1. initially clean amorphous HfO2 with 2.5 O atoms per nm² each replaced by 2 F, reaction O(surface) + 2 HF(g) → 2 F(surface) + H2O(g), lateral cell area of 1.20 nm²: r²SCAN+rVV10 (remark: not checked against measurements; a rebuilt layer, which a real surface needn't reach; one patch of a glass that a learned potential made) average reaction energy from zero to this coverage -2.48 eV, mean reaction energy between 0.8 nm⁻² and this coverage -2.18 eV
2. silicon (111) surface, initially bare with a (2×2) adatom and rest-atom structure, with 5.2 × 10¹⁴ H atoms/cm² adsorbed, reaction H(g) → H(surface), lateral cell area of 1.53 nm²: rev-vdW-DF2//r²SCAN+rVV10 (remark: r2SCAN+rVV10 missed its lab check on metals; a rebuilt layer, which a real surface needn't reach) average reaction energy from zero to this coverage -3.26 eV
3. clean Al(110) surface after uptake of 17.8 Br atoms/nm², reaction HBr(g) → Br(surface) + 1/2 H2(g), lateral cell area of 0.90 nm²: rev-vdW-DF2//r²SCAN+rVV10 (remark: r2SCAN+rVV10 missed its lab check; a rebuilt layer, which a real surface needn't reach) average reaction energy from zero to this coverage -1.23 eV
4. clean Cu(110) surface after uptake of 8.4 Cl atoms/nm², reaction Cl(g) → Cl(surface), lateral cell area of 0.72 nm²: rev-vdW-DF2//r²SCAN+rVV10 (remark: r2SCAN+rVV10 missed its lab check) average reaction energy from zero to this coverage -3.39 eV